Calculated properties

Formula & Symmetry & System & Functional & Remark & Result \\
\hline
SrH$_{2}$PbO$_{2}$BrCl & Cm, No. 8 & - & DFT-PBEsol & - & E$_{f}$ -1.66 eV per atom \\
Ta$_{3}$VPt$_{4}$Al$_{4}$ & P-43m, No. 215 & - & DFT-PBEsol & - & E$_{f}$ -0.61 eV per atom \\
TaGe & I4$_{1}$md, No. 109 & - & DFT-PBEsol & - & softest optical mode frequency at q = 0 (negative if unstable) 93.68 cm⁻¹ \\
Y$_{2}$ScInN$_{4}$ & P4mm, No. 99 & ε$_{biax}$ = +2% in the (001) plane & SCAN0 & - & theoretical E$_{g}$ (direct) 2.488 eV \\
lanthanum trialuminide & Pmmn, No. 59 & - & HSE12s & - & N(E) within ~0.2 eV of E$_{F}$ 0.317 states/eV per atom \\
Ti$_{5}$Mo$_{3}$ & Pmm2, No. 25 & - & hybrid DFT (HSE06) & - & E$_{f}$ -0.01 eV per atom \\
RhCoAl2 & Fm-3m & - & BEEF-vdW & without LO-TO splitting & maximum zone-center phonon frequency (no LO-TO splitting) 337 cm⁻¹ \\
Ca$_{6}$Se$_{3}$O$_{2}$ & C2/m, No. 12 & ε$_{biax}$ = +1% in the (001) plane & r2SCANh & - & cell volume per atom 23.0 Å³/atom \\